Calculated properties

formula & symmetry & case & functional & calculated smallest direct gap [eV] \\
\hline
hafnium zirconium selenide (HfZrSe4) & P2_1/m, no. 11 & ε_[100] = -2%, uniaxial & GLLB-SC & 1.518 \\
InBiSb4Se6Te3 & - & sheet & HSE06@PBE & 1.295 \\